Computed values

[r2SCAN] Si9C8As (space group Cm, no. 8), short dopant–dopant distance: shortest distance between the two As atoms = 3.390 Å
[r2SCAN] GeSi4C (space group P3m1, no. 156), neutral F in an interstitial position, supercell size: 24 atoms: density of states within about 0.4 eV of the Fermi level = 0.155 states/eV per atom
[PBE] HfTiNb4Mn2P4 (space group Pm, no. 6): net moment = 0.34 μB/atom
[AM05] HfZr2CN2 (space group P3m1), H substituting for N (next to 3 Hf and 3 Zr), 1 in 8 (remark: doubtful: it includes the strain energy of another functional's geometry): substitution energy = 2.98 eV
[PBEsol] AlBN2 (space group P-4m2), O substituting for N, 1 in 16: lattice constant a = 2.820 Å, lattice constant c = 4.106 Å, mean distance from the doped site to its 4 nearest neighbours = 1.902 Å, change in volume per atom = 1.169 %
[PBE] GeSb2Te4 (space group R3m), neutral Sb-on-Ge antisite, 28-atom cell: theoretical gap between filled and empty levels = 0.000 eV
[PBEsol+D3(BJ)] CuZn2AlSe4 (space group I-42m, no. 121), Pb replacing Al, substitution level 1/4 (remark: doubtful: it includes the strain energy of another functional's geometry): substitution energy = 2.19 eV
[PET-MAD-S 1.6 (machine-learned potential)] ordered HgS0.6Te0.4 (space group Cm, no. 8), neutral Hg vacancy (site 5 of 5), 30-atom host supercell, chemical potentials taken from the elemental phases: defect formation energy = 1.08 eV